Calculated properties

Compound; Symmetry; System; Functional; Distance from the Fe atom to its nearest neighbour, P (charge +2) [Å]; Distance from the Fe atom to its nearest neighbour, P (charge +1) [Å]; Distance from the Fe atom to its nearest neighbour, Ga (charge 0) [Å]
ordered Ga0.75Al0.25P; P-43m, #215; Fe_i, alloy with ordered site occupancies; DFT (r2SCAN); 2.37; 2.37; 2.43